Computed values

[r2SCAN] Co6MgAsP3 (#187): K0 = 196 GPa
[r2SCAN] Sc6As2P3Te (#12): K0 = 93 GPa